DFT results

| compound | space group | method | remark | E − E(Pbam) [meV atom⁻¹] |
|---|---|---|---|---|
| Zn2SiO4 phase II | - | r²SCAN | - | -158.6 |
| orthorhombic PbZrO3 | Amm2, #38 | DFT-LDA | doubtful: it includes the strain energy of another functional's geometry | 11.45 |
| orthorhombic Ta2O5 | Cmmm, #65 | GGA-PBE | doubtful: it includes the strain energy of another functional's geometry | -59.44 |
| R-Nb2O5 | C2/m, #12 | PBE+D3(BJ) | - | 36.92 |